DFT results

Au2MnGeS4 [No. 82] / HSE06 / net magnetic moment μ: 0.00 μB/atom